crystal	space group	system	functional	remark	result	measured
Au7Pd5	C2/m	-	RPBE	on (001)	double-layer capacitance (RPBE) 13.5 μF/cm²; potential of zero charge (RPBE) 0.43 V	-
ScHf6N8	Fm-3m	-	r2SCAN meta-GGA	-	formation energy from the elements -1.95 eV/atom	-
beta-chromium arsenate	-	-	r2SCAN+U	-	formation energy from the elements -1.82 eV/atom	CrAsO4 (phase not stated): formation enthalpy -1062.1 kJ/mol (298.15 K)
wurtzstannite copper cadmium germanium sulfide	-	-	r2SCAN meta-GGA	-	ion-clamped dielectric constant (r²SCAN) 7.79	-
thallium tantalum selenide	I-43m	-	r2SCAN+rVV10	-	m*_DOS,e 2.79 m_0; hole density-of-states effective mass 3.45 m_0; minimum energy separation to the next conduction band for states near the CBM 0.00 eV; minimum directional electron effective mass 0.80 m_0; effective electron mass mn* in the direction of largest mass 0.80 m_0; energy separation between the CBM and the opposite-spin conduction band edge 0.00 eV	-
Li4Ge5O12	P-1	(100) face	r2SCAN meta-GGA	-	E_surf 1.19 J m⁻²	-
TaHfGe	Pnma	-	r2SCAN meta-GGA	-	elongation of the Wulff shape 1; flatness of the minimum-surface-energy crystal shape 1.046; largest {hkl} Wulff area fraction 29 %; weighted surface energy of the Wulff shape 2.28 J m⁻²; formation energy ΔEf for a 5 nm crystallite -0.316 eV/atom; equilibrium crystal shape (ECS) sphericity Ψ 0.95	-
Nb8Rh	R-3	(10-10) surface	r2SCAN meta-GGA	-	work function Φ 4.38 eV	-